Calculated properties

beta-lead(II) oxide, +3.6% biaxial strain in the (100) plane, other dimensions held
functional: MGGAC
electron effective mass: 0.37 m_e

Hf2Nb2CN (space group No. 156), on the lattice of Ti2Nb2CN
functional: OFR2
theoretical band gap: 0.00 eV

Cu2HgGeS4 (space group No. 1)
functional: WC
theoretical band gap: 0.00 eV
experiment: Cu2HgGeS4 (high-temperature orthorhombic, Pmn21): band gap = 1.6 eV

SrZrO3 (strontium zirconate) (space group No. 62), +2% biaxial strain in the (100) plane
functional: DFT (PBEsol)
electron effective mass: 0.65 m_e

CClF3 (space group Cmc21), at 3 GPa
functional: OFR2
theoretical band gap: 7.02 eV

Ni5Si (space group No. 65), -0.8% biaxial strain in the (001) plane
functional: DFT (PBEsol)
density of states within about 0.2 eV of the Fermi level: 1.219 states/eV per atom
spin polarisation near the Fermi level: -13.71 %
largest spin moment on one atom: 0.095 μB
energy relative to the unstrained cell: 1.180 meV/atom
mean in-plane stress, positive in tension: -2.071 GPa

Pt2NiGe3 (space group No. 160)
functional: HSE06 hybrid DFT
theoretical band gap: 0.00 eV

FePt5 (space group No. 123)
functional: r2SCAN meta-GGA
density of states within about 0.2 eV of the Fermi level: 1.140 states/eV per atom
spin polarisation near the Fermi level: -15.65 %
shear modulus (Hill average): 73.71 GPa
Young's modulus (Hill average): 201.3 GPa
elastic constant C11: 412.5 GPa
elastic constant C12: 138.4 GPa

C3H12InN (space group R3m), at 3 GPa
functional: r²SCAN+D3(BJ)
remark: doubtful
electron effective mass: 2.13 m_e

ZrIr2Au (space group P4/mmm), -2% uniaxial strain along [001]
functional: v2-sregTM
density of states within about 0.2 eV of the Fermi level: 0.731 states/eV per atom
mean Fermi velocity: 3.493 10⁵ m/s

CaReF6 (space group R-3), -1.6% uniaxial strain along [0001]
functional: B1WC
extinction coefficient at 589 nm: 0.000

Al3S4 (space group No. 12)
functional: MACE-MPA-0 (machine-learned potential)
volume: 17.2 Å³/atom

NaTiS2 (sodium titanium disulfide) (space group No. 164), at 5 GPa
functional: AM05
theoretical band gap: 0.00 eV

CsRb2Au3Sb2 (space group No. 166)
functional: PET-OMat-S (machine-learned potential)
bulk modulus: 15 GPa

RbMgSb (space group No. 129)
functional: r2SCAN meta-GGA
hole mass (harmonic mean over directions): 0.529 m_e
shear modulus (Hill average): 13.90 GPa
Young's modulus (Hill average): 34.60 GPa
elastic constant C11: 54.26 GPa
elastic constant C12: 7.41 GPa

Ag8In3Au (space group R3m)
functional: DFT (PBEsol)
remark: doubtful: the k-mesh, or the interpolation on it, may be too coarse
density of states within about 0.4 eV of the Fermi level: 0.360 states/eV per atom

hexagonal close-packed tantalum
functional: DFT-LDA
density of states within about 0.2 eV of the Fermi level: 1.221 states/eV per atom
mean Fermi velocity: 5.149 10⁵ m/s
energy relative to the Pm-3n structure: 244.2 meV/atom

Nb5Pt2 (space group I4/mmm)
functional: HSEsol
volume: 16.8 Å³/atom

Ba4Al6O12Se (space group I-43m)
functional: r2SCAN meta-GGA
shear modulus (Hill average): 40.78 GPa
Young's modulus (Hill average): 106.2 GPa
elastic constant C11: 129.1 GPa
elastic constant C12: 69.15 GPa
elastic constant C44: 50.14 GPa

AlMn (space group P4/mmm), -1.2% biaxial strain in the (001) plane
functional: r2SCAN meta-GGA
remark: not the ground state
theoretical band gap: 0.00 eV

AgAu4PdSn2 (space group Pmm2)
functional: SG4
theoretical band gap: 0.00 eV

ZrTaNi2Au2Al2 (space group No. 156)
functional: DFT-LDA
density of states within about 0.2 eV of the Fermi level: 0.458 states/eV per atom

LaFeSi2 (space group Cmcm)
functional: DFT (PBEsol)
volume: 17.5 Å³/atom

ordered Ba0.5Sr0.5HgSb (space group No. 164)
functional: SCAN
density of states within about 0.2 eV of the Fermi level: 0.334 states/eV per atom